Within r2SCAN meta-GGA, a Zn atom (bonded to 4 O; 2.78 Å from the defect) at an O vacancy (charge +2; the missing O was bonded to 1 In, 1 Ga and 1 Zn; nearest metals Ga at 1.8 Å, Zn at 1.8 Å, In at 2.2 Å, Zn at 2.8 Å and Zn at 3.3 Å) in amorphous InGaZnO4 of low density (5.53 g/cm³) (remark: such values missed their lab check; a learned potential made the glass) is found to have a nuclear quadrupole coupling constant C_Q of ⁶⁷Zn of -26.4 MHz and an asymmetry parameter of the nuclear quadrupole interaction of 0.76.

A Zn atom (bonded to 4 O; 2.62 Å from the defect) at interstitial H (charge -1; as a hydroxyl; nearest metals Ga at 2.4 Å, Zn at 2.6 Å, In at 2.8 Å, In at 2.9 Å and Ga at 3.2 Å) in amorphous indium gallium zinc oxide with an atomic ratio of In:Ga:Zn = 1:4:1 was studied in r2SCAN meta-GGA (remark: such values missed their lab check; a learned potential made the glass; metals trap two of the electrons, and in HSE06 such forms are almost never as stable as charge +1), where its nuclear quadrupole coupling constant C_Q of ⁶⁷Zn equals 25.3 MHz and its asymmetry parameter of the nuclear quadrupole interaction equals 0.61.

Within r2SCAN with semicore states, a Zn atom (bonded to 4 O at 1.94 to 2.00 Å) in amorphous indium gallium zinc oxide with an atomic ratio of In:Ga:Zn = 5:1:6 (no defects, quench #4) (remark: such values missed their lab check; a learned potential made the glass) is found to have a nuclear quadrupole coupling constant C_Q of ⁶⁷Zn of 23.1 MHz.

Within LAK on r2SCAN geometries, a Zn atom (bonded to 5 O; to 4 O without the defect; 2.60 Å from the defect) at interstitial H (charge +1; as a hydroxyl; nearest metals Zn at 2.5 Å, Zn at 2.6 Å, In at 2.8 Å, Zn at 2.8 Å and Zn at 2.9 Å) in amorphous indium gallium zinc oxide with an atomic ratio of In:Ga:Zn = 1:1:2 (remark: such values missed their lab check; a learned potential made the glass) is found to have a nuclear quadrupole coupling constant C_Q of ⁶⁷Zn of 15.4 MHz.

Within HSE06 on r2SCAN geometries, a Zn atom (bonded to 4 O; 3.93 Å from the defect) at an O vacancy holding one H (charge +1; as H on metal; the missing O was bonded to 3 Ga; nearest metals Ga at 1.8 Å, Ga at 2.0 Å, Ga at 2.3 Å, Zn at 3.2 Å and Ga at 3.3 Å) in amorphous Ga-Zn-O with Ga:Zn = 2:1 (remark: such values missed their lab check; a learned potential made the glass) is found to have a nuclear quadrupole coupling constant C_Q of ⁶⁷Zn of 39.2 MHz.

Within LAK on r2SCAN geometries, a Zn atom (neighbours O at 1.84, 1.87 and 1.98 Å; nearest metal Zn at 2.87 Å; 2.41 Å from the defect) at an O vacancy (charge +2; the missing O was bonded to 2 In, 1 Ga and 1 Zn; nearest metals In at 2.1 Å, Zn at 2.4 Å, Ga at 2.4 Å, In at 2.7 Å and In at 3.5 Å) in amorphous indium gallium zinc oxide with an atomic ratio of In:Ga:Zn = 2:1:1 (remark: such values missed their lab check; a learned potential made the glass; the structure isn't a minimum in HSE06) is found to have a nuclear quadrupole coupling constant C_Q of ⁶⁷Zn of 53.7 MHz and an asymmetry parameter of the nuclear quadrupole interaction of 0.42.

Within LAK on r2SCAN geometries, a Zn atom (bonded to 5 O; to 4 O without the defect; 3.75 Å from the defect) at interstitial H (charge -1; as H on metal; nearest metals In at 1.8 Å, Zn at 1.9 Å, In at 2.5 Å, In at 2.8 Å and Zn at 2.8 Å) in amorphous In-Zn oxide (In:Zn = 1:1) (remark: such values missed their lab check; a learned potential made the glass; usually not the lowest form at this charge) is found to have a nuclear quadrupole coupling constant C_Q of ⁶⁷Zn of -14.2 MHz.

A Zn atom (with a share of the trapped electrons; neighbours O at 1.96, 1.99 and 2.30 Å; nearest metal Zn at 2.42 Å; 3.77 Å from the defect) at interstitial H (charge -1; as a hydroxyl; nearest metals Zn at 2.6 Å, In at 2.7 Å, In at 2.7 Å, In at 2.8 Å and Zn at 3.0 Å) in amorphous indium gallium zinc oxide with an atomic ratio of In:Ga:Zn = 2:1:2 was studied in HSE06 on r2SCAN geometries (remark: such values missed their lab check; a learned potential made the glass; metals trap two of the electrons, and in HSE06 such forms are almost never as stable as charge +1; includes a lasting rearrangement of the glass), where its nuclear quadrupole coupling constant C_Q of ⁶⁷Zn equals 29.2 MHz and its asymmetry parameter of the nuclear quadrupole interaction equals 0.48.